zincblende boron nitride, Mg_B–V_B center, charge -1, spin 1/2, about C1 symmetry, nucleus: B with 4 N at 1.53 to 1.58 Å, 1.53 Å from the atom with the most spin by DD-PBE0 on HSE06 geometries (remark: the ground state is unsure) -> isotropic ¹¹B hyperfine coupling constant -16.4 MHz, ¹¹B anisotropic hyperfine constant b (A∥ = a + 2b) 2.94 MHz, e²qQ/h for ¹¹B -0.38 MHz, spin density integrated over the atom's Voronoi cell -0.003 electrons